Simulation summary

## CsCl-type YMg, uniaxial [110] strain of +2.4%
r²SCAN results
minimum optical phonon frequency ω_min at the Γ point (imaginary modes negative): 218.8 1/cm
electron-phonon interaction constant lambda: 0.403
electron mean free path at room temperature: 3.995 nm

## trigonal Pt₂RhIr [P3m1, trigonal]
PET-OMat-S (machine-learned potential) results
minimum optical phonon frequency ω_min at the Γ point (imaginary modes negative): 49.08 1/cm